PBEsol + transition-state theory with r²SCAN vibrations run on single Nb adatom on D022-Al3Nb(110) with Al termination, unreconstructed, termination with the lowest surface energy (remark: the same calculation in r2SCAN missed its lab check on pure metals' adatoms; its lowest form is Nb on Al's site plus Al adatom) finished: log10 of the single-defect diffusivity in the [-110] direction in cm² s⁻¹ at 300 °C = -13.0, common logarithm of the surface mass-transport product δD (cm³/s) for diffusion along [-110] in stoichiometric material at 100 °C = -52.9, common logarithm of the surface mass-transport product δD (cm³/s) for diffusion along [-110] in stoichiometric material at 300 °C = -37.7, common logarithm of the surface mass-transport product δD (cm³/s) for diffusion along [-110] in stoichiometric material at 400 °C = -33.4
RPBE + transition-state theory with r²SCAN vibrations run on HfSi (space group Pnma), Hf vacancy (remark: the same calculation in r2SCAN missed its lab check on diffusion in compounds; a lower path may exist) finished: log10(D_defect,c / cm² s⁻¹) at 300 °C = -33.9
PBEsol + transition-state theory with r²SCAN vibrations run on Al3Hf intermetallic (space group No. 139), Hf vacancy (V_Hf), D0_22 structure (remark: the same calculation in r2SCAN missed its lab check on diffusion in compounds) finished: log₁₀(Dd / cm² s⁻¹) of the defect itself at 300 °C, perpendicular to the c axis = -25.1
r²SCAN + transition-state theory with r²SCAN vibrations run on Si adatom on RhSi(010) (MnP-type, Rh/Si-terminated), bulk-terminated surface (remark: this method missed its lab check on pure metals' adatoms) finished: log10 of the single-defect diffusivity in the [100] direction in cm² s⁻¹ at 300 °C = -11.8, common logarithm of the surface mass-transport product δD (cm³/s) for diffusion along [100] in stoichiometric material at 100 °C = -28.9, common logarithm of the surface mass-transport product δD (cm³/s) for diffusion along [100] in stoichiometric material at 300 °C = -22.4, common logarithm of the surface mass-transport product δD (cm³/s) for diffusion along [100] in stoichiometric material at 400 °C = -20.6
PBEsol + transition-state theory with r²SCAN vibrations run on the Si adatom on Si-terminated ThSi2-type LaSi2(101), top atoms shifted to the lowest form found in the cut's own cell (remark: the same calculation in r2SCAN missed its lab check on pure metals' adatoms; a lower path may exist) finished: log10 of the single-defect diffusivity in the [010] direction in cm² s⁻¹ at 300 °C = -5.1, common logarithm of the surface mass-transport product δD (cm³/s) for diffusion along [010] in stoichiometric material at 100 °C = -19.4, common logarithm of the surface mass-transport product δD (cm³/s) for diffusion along [010] in stoichiometric material at 300 °C = -16.1, common logarithm of the surface mass-transport product δD (cm³/s) for diffusion along [010] in stoichiometric material at 400 °C = -15.3
r²SCAN + transition-state theory with r²SCAN vibrations run on tungsten silicide (W5Si3) (space group No. 140), Si vacancy (V_Si) (remark: this method missed its lab check on diffusion in compounds) finished: log10(D_defect,c / cm² s⁻¹) at 300 °C = -13.1
PBEsol + transition-state theory with r²SCAN vibrations run on PdAl intermetallic (space group No. 198), Al_Pd-V_Pd pair (remark: the same calculation in r2SCAN missed its lab check on diffusion in compounds) finished: log10(D_defect / cm² s⁻¹) at 300 °C = -20.9
PBEsol + transition-state theory with r²SCAN vibrations run on the Si vacancy on Si-terminated C49 TiSi2(021), ideal cut (remark: the same calculation in r2SCAN missed its lab check on pure metals' adatoms; another, rearranged cut of this plane is lower; this ideal face wouldn't be stable in equilibrium) finished: log10 of the defect diffusivity perpendicular to [100] in cm²/s at 300 °C = -14.2, log10 [δ_sD_s (cm³/s)] across [100], 100 °C, stoichiometric compound = -35.0, log10 [δ_sD_s (cm³/s)] across [100], 300 °C, stoichiometric compound = -26.4, log10 [δ_sD_s (cm³/s)] across [100], 400 °C, stoichiometric compound = -24.0
PBEsol + transition-state theory with r²SCAN vibrations run on the Cu adatom on fcc Cu(111), ideal cut (remark: the same calculation in r2SCAN missed its lab check; the barrier is too low for transition-state theory) finished: log₁₀(Dd / cm² s⁻¹) at 300 °C = -4.0, log10 δD_s (cm³/s) at 100 °C = -23.4, log10 δD_s (cm³/s) at 300 °C = -18.8, log10 δD_s (cm³/s) at 400 °C = -17.5
RPBE + transition-state theory with r²SCAN vibrations run on palladium silicide (PdSi) (space group No. 62), interstitial Si (Si_i) (remark: the same calculation in r2SCAN missed its lab check on diffusion in compounds; its lowest form is Si on Pd's site plus Pd interstitial) finished: log10(D_defect,c / cm² s⁻¹) at 300 °C = -7.4
PBEsol + transition-state theory with r²SCAN vibrations run on Si vacancy defect on the CrB-type ZrSi(001) surface terminated by both Si and Zr atoms, bulk-terminated surface (remark: the same calculation in r2SCAN missed its lab check on pure metals' adatoms; may depend on the cell's size; this ideal face wouldn't be stable in equilibrium) finished: log10 of the defect diffusivity perpendicular to [100] in cm²/s at 300 °C = -26.2, log10 [δ_sD_s (cm³/s)] across [100], 100 °C, stoichiometric compound = -70.9, log10 [δ_sD_s (cm³/s)] across [100], 300 °C, stoichiometric compound = -48.8, log10 [δ_sD_s (cm³/s)] across [100], 400 °C, stoichiometric compound = -42.7
PBEsol + transition-state theory with r²SCAN vibrations run on Cu adatom on Al-terminated D513 Cu2Al3(0001), top atoms rearranged into the most stable geometry found in the bulk-terminated surface cell (remark: the same calculation in r2SCAN missed its lab check on pure metals' adatoms; this form of the face wouldn't be stable in equilibrium) finished: log₁₀(Dd / cm² s⁻¹) at 300 °C = -12.5